Calculated properties

According to r²SCAN, Er5Ir2O12 [C2/m, #12] has a mass density of 9.63 g cm⁻³, an energy relative to the most stable decomposition products of 18 meV atom⁻¹ and a Fermi-level density of states of 0.24 per eV per atom.
At the r²SCAN level, GeHgNa2O4 [I-4, #82] shows a mass density of 5.37 g cm⁻³, an energy relative to the most stable decomposition products of 46 meV atom⁻¹ and an atomisation energy per atom of 3.75 eV atom⁻¹.
According to r²SCAN, AsCuGa2Te2 [I-4m2, #119] has a mass density of 5.74 g cm⁻³, an energy relative to the most stable decomposition products of 17 meV atom⁻¹ and an atomisation energy per atom of 3.19 eV atom⁻¹.
At the r²SCAN+rVV10 level, Al2Te2Se [Imm2] shows a mass density of 4.32 g cm⁻³, an energy relative to the most stable decomposition products of 23 meV atom⁻¹ and an atomisation energy per atom of 3.70 eV atom⁻¹.
At the r²SCAN level, WRu4Ga3 [R-3m] shows a mass density of 11.95 g cm⁻³, an energy relative to the most stable decomposition products of -69 meV atom⁻¹, an atomisation energy per atom of 5.55 eV atom⁻¹ and a Fermi-level density of states of 0.306 per eV per atom.
At the r²SCAN+rVV10 level, AlMgPd [Pnma, #62] shows a mass density of 5.30 g cm⁻³, an energy relative to the most stable decomposition products of 25 meV atom⁻¹, an atomisation energy per atom of 3.96 eV atom⁻¹ and a Fermi-level density of states of 0.31 per eV per atom.
At the r²SCAN level, B4MnMoV2 [Pmm2, #25] shows a mass density of 6.64 g cm⁻³, an energy relative to the most stable decomposition products of 22 meV atom⁻¹, an atomisation energy per atom of 6.06 eV atom⁻¹ and a Fermi-level density of states of 0.33 per eV per atom.
At the r²SCAN level, post-perovskite CaO3Rh shows a mass density of 5.72 g cm⁻³, an energy relative to the most stable decomposition products of -24 meV atom⁻¹, an atomisation energy per atom of 5.13 eV atom⁻¹ and a Fermi-level density of states of 0.29 per eV per atom.
At the r²SCAN level, GdRu2Al10 [Cmcm] shows a mass density of 4.98 g cm⁻³, an energy relative to the most stable decomposition products of -44 meV atom⁻¹, an atomisation energy per atom of 4.60 eV atom⁻¹ and a Fermi-level density of states of 0.23 per eV per atom.
According to r²SCAN, CoNbTa [Fmmm, #69] has a mass density of 12.00 g cm⁻³, an energy relative to the most stable decomposition products of 0 meV atom⁻¹, an atomisation energy per atom of 6.51 eV atom⁻¹ and a Fermi-level density of states of 0.79 per eV per atom.
According to r²SCAN, Dy6OPt2 [P21/c, #14] has a mass density of 10.83 g cm⁻³, an energy relative to the most stable decomposition products of 21 meV atom⁻¹ and a Fermi-level density of states of 0.79 per eV per atom.
At the r²SCAN+rVV10 level, GeSc4Te4 [P41, #76] shows a mass density of 5.31 g cm⁻³, an energy relative to the most stable decomposition products of 6 meV atom⁻¹, an atomisation energy per atom of 4.77 eV atom⁻¹ and a Fermi-level density of states of 0.08 per eV per atom.
According to r²SCAN+rVV10, BaYCuTe3 [Cmcm] has a mass density of 6.03 g cm⁻³, an energy relative to the most stable decomposition products of -35 meV atom⁻¹ and an atomisation energy per atom of 4.52 eV atom⁻¹.
At the r²SCAN+rVV10 level, BiI5Sr4 [C2/m, #12] shows a mass density of 4.51 g cm⁻³, an energy relative to the most stable decomposition products of 7 meV atom⁻¹ and an atomisation energy per atom of 3.52 eV atom⁻¹.
According to r²SCAN+rVV10, LiPd2Sb [Fm-3m] has a mass density of 9.09 g cm⁻³, an energy relative to the most stable decomposition products of -26 meV atom⁻¹, an atomisation energy per atom of 3.94 eV atom⁻¹ and a Fermi-level density of states of 0.38 per eV per atom.
According to r²SCAN, NbSi3Th [P63/mmc, #194] has a mass density of 7.20 g cm⁻³, an energy relative to the most stable decomposition products of -29 meV atom⁻¹, an atomisation energy per atom of 5.94 eV atom⁻¹ and a Fermi-level density of states of 0.31 per eV per atom.